amorphous InGaZnO4 of low density (5.53 g/cm³), Zn atom (neighbours O at 1.91, 1.92 and 2.01 Å; H at 1.77 Å; nearest metal Zn at 3.13 Å; 1.77 Å from the defect) at an O vacancy holding two H (charge +1; as two H on metals; the missing O was bonded to 1 Ga and 2 Zn; nearest metals Zn at 1.8 Å, Ga at 2.2 Å, Zn at 2.5 Å, Zn at 3.3 Å and Ga at 3.7 Å) / HSE06 on r2SCAN geometries (remark: a learned potential made the glass; the structure isn't a minimum in HSE06; this form is never the stable one in HSE06) / s-orbital spin population in the atom's PAW sphere: -0.009 electrons / α minus β p-electron population in the atom's PAW sphere: 0.015 electrons / spin-up minus spin-down d occupation in the atom's PAW sphere: 0.045 electrons
amorphous Ga-Zn oxide (Ga:Zn = 5:1), Ga atom (neighbours O at 1.83, 1.89 and 1.90 Å; nearest metal Ga at 3.22 Å; 1.85 Å from the defect) with the most spin in its sphere at an O vacancy (charge +1; the missing O was bonded to 1 Ga and 2 Zn; nearest metals Ga at 1.9 Å, Zn at 2.3 Å, Zn at 2.5 Å, Ga at 3.3 Å and Ga at 3.5 Å) / HSE06 on r2SCAN geometries (remark: a learned potential made the glass; this form is never the stable one in HSE06) / s-orbital spin population in the atom's PAW sphere: 0.128 electrons / α minus β p-electron population in the atom's PAW sphere: 0.110 electrons / spin-up minus spin-down d occupation in the atom's PAW sphere: 0.008 electrons
amorphous In-Ga-Zn-O (In:Ga:Zn = 2:1:1), O atom (neighbours Ga at 1.92 Å (which has 4 O), Zn at 2.00 Å (4 O), In at 2.14 Å (4 O), Zn at 2.24 Å (5 O); 2.98 Å from the defect) at an O vacancy (charge +1; the missing O was bonded to 3 In and 1 Zn; nearest metals In at 1.9 Å, Zn at 2.2 Å, In at 2.3 Å, In at 2.4 Å and Ga at 3.3 Å) / DFT (r2SCAN) (remark: a learned potential made the glass; this form is never the stable one in HSE06) / s-orbital spin population in the atom's PAW sphere: 0.006 electrons / α minus β p-electron population in the atom's PAW sphere: 0.077 electrons
amorphous In-Ga oxide (In:Ga = 1:5), Ga atom (neighbours O at 1.85, 1.90, 1.99, 2.04 and 2.29 Å; H at 1.84 Å; nearest metal Ga at 2.77 Å; 1.84 Å from the defect) with the most spin in its sphere at an O vacancy holding two H (charge +1; as H2; the missing O was bonded to 3 Ga; nearest metals Ga at 2.2 Å, Ga at 2.2 Å, Ga at 2.5 Å, In at 3.5 Å and Ga at 3.7 Å) / HSE06 on r2SCAN geometries (remark: a learned potential made the glass; it may ionize in a larger cell; this form is never the stable one in HSE06) / s-orbital spin population in the atom's PAW sphere: 0.068 electrons / α minus β p-electron population in the atom's PAW sphere: 0.062 electrons / spin-up minus spin-down d occupation in the atom's PAW sphere: 0.018 electrons
non-crystalline In-Zn oxide of metal composition In:Zn = 1:1, In atom (neighbours O at 2.12, 2.12, 2.16, 2.17 and 2.19 Å; nearest metal Zn at 2.99 Å; 4.8 Å from the defect) at an O vacancy (charge +1; the missing O was bonded to 3 In and 1 Zn; nearest metals Zn at 1.8 Å, In at 2.1 Å, In at 2.1 Å, In at 2.9 Å and In at 3.1 Å) / LAK on r2SCAN geometries (remark: a learned potential made the glass; it may ionize in a larger cell; this form is never the stable one in HSE06) / s-orbital spin population in the atom's PAW sphere: 0.002 electrons / α minus β p-electron population in the atom's PAW sphere: 0.001 electrons / spin-up minus spin-down d occupation in the atom's PAW sphere: 0.000 electrons
amorphous In-Ga-Zn oxide (In:Ga:Zn = 1:3:2), In atom (neighbours O at 2.10, 2.13, 2.19, 2.27 and 2.45 Å; H at 1.99 Å; nearest metal Ga at 3.00 Å; 1.99 Å from the defect) at an O vacancy holding one H (charge 0; as H on metal; the missing O was bonded to 1 In and 2 Ga; nearest metals Ga at 1.6 Å, Ga at 1.9 Å, In at 2.5 Å, Zn at 3.3 Å and In at 3.5 Å) / LAK on r2SCAN geometries (remark: a learned potential made the glass; it may ionize in a larger cell; this form is never the stable one in HSE06) / s-orbital spin population in the atom's PAW sphere: 0.024 electrons / α minus β p-electron population in the atom's PAW sphere: 0.030 electrons / spin-up minus spin-down d occupation in the atom's PAW sphere: 0.007 electrons
amorphous In-Ga-Zn-O (In:Ga:Zn = 2:1:3), H atom (neighbours Zn at 1.61 Å (which has 3 O), Zn at 1.74 Å (4 O), Zn at 1.88 Å (4 O); nearest O at 2.17 and 2.47 Å) at interstitial H (charge 0; as H on metal; nearest metals Zn at 1.6 Å, Zn at 1.7 Å, Zn at 1.9 Å, Zn at 3.2 Å and Zn at 3.2 Å) / LAK on r2SCAN geometries (remark: a learned potential made the glass; the structure isn't a minimum in HSE06; this form is never the stable one in HSE06) / s-orbital spin population in the atom's PAW sphere: 0.110 electrons
amorphous In-Ga-Zn oxide (In:Ga:Zn = 3:1:1), O atom (neighbours In at 2.11 Å (which has 6 O), In at 2.13 Å (4 O), In at 2.26 Å (5 O); 2.68 Å from the defect) at an O vacancy (charge +1; the missing O was bonded to 3 In; nearest metals In at 2.1 Å, In at 2.1 Å, In at 2.1 Å, Ga at 3.5 Å and In at 3.8 Å) / HSE06 on r2SCAN geometries (remark: a learned potential made the glass; this form is never the stable one in HSE06) / s-orbital spin population in the atom's PAW sphere: 0.009 electrons / α minus β p-electron population in the atom's PAW sphere: 0.068 electrons